Sn6CSe2 (space group C2/m)
functional: TM
ΔE_f: 0.09 eV per atom

Mn2FePtNi2 (space group P3m1)
functional: PET-OMat-S (machine-learned potential)
incompressibility: 134 GPa